Simulation summary

| formula | case | method | remark | result |
|---|---|---|---|---|
| a-InGaZnO4 model prepared by cooling at 270 K/ps | In atom (bonded to 5 O; to 6 O without the defect; 2.73 Å from the defect) at an O vacancy (charge 0; the missing O was bonded to 2 In, 1 Ga and 1 Zn; nearest metals Zn at 1.8 Å, In at 1.9 Å, In at 2.7 Å, Ga at 3.3 Å and Ga at 3.5 Å) | DFT-r2SCAN | such values missed their lab check, which had only other elements; a learned potential made the glass; includes a lasting rearrangement of the glass | quadrupole coupling C_Q of ¹¹⁵In -142 MHz; field-gradient asymmetry η 0.81 |
| amorphous In-Ga-Zn-O (In:Ga:Zn = 2:1:1) | In atom (bonded to 6 O at 2.14 to 2.26 Å) (the lower in coupling of 2 such), pristine structure from quench run 3 | r²SCAN with semicore states | such values missed their lab check, which had only other elements; a learned potential made the glass | quadrupole coupling C_Q of ¹¹⁵In -142 MHz |